Computed values

compound, space group, system, theory, smallest-magnitude principal value of the ¹⁷O hyperfine tensor [MHz], intermediate-magnitude principal value of the ¹⁷O hyperfine tensor [MHz], largest-magnitude principal value of the ¹⁷O hyperfine tensor [MHz], core correction A1c to the ¹⁷O Fermi-contact hyperfine coupling [MHz]
HfZrO4, Pc, "Al on Hf's site next to Ta on Hf's site, polar orthorhombic phase, Hf and Zr in alternate (001) planes, charge +1, spin 1/2, about C1 symmetry, nucleus: O with 1 Al at 1.96 Å, 1 Hf at 2.05 Å and 1 Zr at 2.19 Å, 2.41 Å from the atom with the most spin", HSE06 hybrid DFT, -5.37, -5.93, -78.6, 20.6
monoclinic HfO₂, -, "defect pair of a F substitutional on O and a Ti substitutional on Hf, charge -1, spin 1, on the O site with 3 Hf at a mean 2.08 Å, about C1 symmetry, nucleus: O with 3 Hf at 2.09 to 2.18 Å and 1 Ti at 2.21 Å, 2.21 Å from the atom with the most spin", HSE06 hybrid DFT, 1.16, 2.16, 3.64, 0.28
α-Al2O3, R-3c, "Rh on Al's site, charge +2, spin 1, about C1 symmetry, nucleus: O with 4 Al at 1.85 to 2.02 Å, 3.48 Å from the atom with the most spin, mean of 2 alike", HSE06 hybrid DFT, 0.11, 0.15, -5.84, 1.46
zircon-type HfSiO₄, -, "defect pair of a N substitutional on O and a P substitutional on Si, charge +1, spin 1/2, about Cs symmetry, nucleus: O with 1 Si at 1.63 Å and 2 Hf at 2.11 to 2.31 Å, 2.8 Å from the atom with the most spin, mean of 2 alike", HSE06 hybrid DFT, -3.07, -3.20, -15.5, 3.14
quartz (SiO₂), P3₂21, "defect pair of a Ga substitutional on Si and a Ge substitutional on Si, charge +1, spin 1, about C1 symmetry, nucleus: O with 1 Si at 1.70 Å and 1 Ga at 1.90 Å, 2.84 Å from the atom with the most spin", HSE06 hybrid DFT, 34.6, 36.3, -144, 50.8
monoclinic ZrO₂, -, "defect pair of a Nb substitutional on Zr and a Sc substitutional on Zr, charge -1, spin 1/2, about C1 symmetry, nucleus: O with 3 Zr at 2.16 to 2.27 Å and 1 Nb at 2.17 Å, 2.17 Å from the atom with the most spin", HSE06 hybrid DFT, 4.92, 5.84, -5.97, 1.57